Calculated properties

1. Ba4AgZn (P4/mmm): HSE ΔEf -0.14 eV/atom
2. Ir2RhAl8 (Immm): HSE (remark: doubtful: it includes the strain energy of another functional's geometry) ΔEf -0.78 eV/atom